Computed values

formula	symmetry	system	method	result
Ra3Au	Immm	wavelength: 633, thickness: 10	r2SCAN, for the best-conducting or the mean polarisation	lowest plasmon excitation energy (polarization-averaged or polarized along the best-conducting direction) 4.04 eV
Tb3Te4Br	Pnma	-	r2SCAN, quasi-harmonic to first order	r²SCAN orientation-averaged coefficient of linear thermal expansion at 300 K 13.4 ×10⁻⁶ K⁻¹; average Grüneisen parameter at 300 K (r2SCAN) 1.31; isochoric temperature derivative of pressure at 300 K from r2SCAN 1.66 MPa/K; linear thermal expansion coefficient along the a axis at 300 K (r2SCAN) 6.4 ×10⁻⁶ K⁻¹; r2SCAN lattice thermal expansion coefficient (1/b)(db/dT) at 300 K 12.2 ×10⁻⁶ K⁻¹; thermal expansion coefficient along the c axis at 300 K calculated with r2SCAN 21.7 ×10⁻⁶ K⁻¹
DyBO3	P212121	-	DFT-r2SCAN	electronic dielectric constant 3.24; minimum optical phonon frequency at q = 0 78 cm⁻¹; highest optical phonon frequency for q → 0 including the nonanalytic term 1406 cm⁻¹
trigonal Li2Pb2Te3	P-3m1	-	DFT-r2SCAN	static k value 53